DFT results

InZnCsCl6 in P312, no. 149
functional: r2SCAN meta-GGA
lowest zone-center optical phonon frequency (negative if imaginary): 44.20 1/cm